Simulation summary

Within r²SCAN+rVV10, hexagonal Rb₃Na₂CuP₂ in #194 is found to have a mean Bader charge (Rb) of 0.68 e, a mean Bader charge (Na) of 0.78 e, a mean Bader charge (Cu) of -0.20 e and a mean Bader charge (P) of -1.71 e.